KSbSn [#160] by DFT-HSE06 => magnetic moment 0.00 μB/atom
FeMo3S4 [#2], (100)-oriented surface by DFT-r2SCAN => surface energy 0.40 J/m2
Cu2GeMg2Sn [#115] by r2SCAN+rVV10 => contrast of the reflectance between polarisations at 633 nm 2 points, redness a* less yellowness b* 71
Zn2GaAl [R3m] by r2SCAN+rVV10 => magnetic moment 0.00 μB/atom
Cu4Ge3Li7MgSi [#160], (11-20)-oriented surface by r2SCAN+rVV10 => surface energy 1.11 J/m2
BaHfS3 [Pnma], (001) surface by r2SCAN+rVV10 => surface energy 0.80 J/m2
As4SiSnZn2 [#82], (110)-oriented surface by DFT-r2SCAN => surface energy 0.71 J/m2
Rh4SbSc3Te3Ti [#111] by DFT-r2SCAN => density 7.53 g/cm³, energy above competing phases 12 meV/atom, cohesive energy 5.10 eV/atom
N4Sc3Zr [#221] by DFT-r2SCAN => resistivity at 300 K 11.7 μΩ cm
Ti2RuO6 [P42/mnm] by r2SCAN, with HSE06's ε∞ => highest vibration at Γ, with the longitudinal shift 856 cm⁻¹, largest principal refractive index 2.74
B12Cs7H12 [#200] by DFT-r2SCAN => density 2.18 g/cm³, energy above competing phases 17 meV/atom, cohesive energy 3.80 eV/atom, states at Fermi level 0.13 per eV per atom
Na2Li2Zn15 [R-3m], (21-31) surface by DFT-r2SCAN => surface energy 0.87 J/m2
magnesium telluride (MgTe) [#194], (10-10)-oriented surface by r2SCAN+rVV10 => surface energy 0.56 J/m2
Bi3NaSe5 [#12] by DFT-r2SCAN => electronic permittivity 13.43
copper scandium oxide (CuScO2) [#33] by DFT-r2SCAN => shear modulus 25 GPa, Young's modulus 68 GPa
Os2RuZr6 [#140], (211)-oriented surface by DFT-r2SCAN => surface energy 2.05 J/m2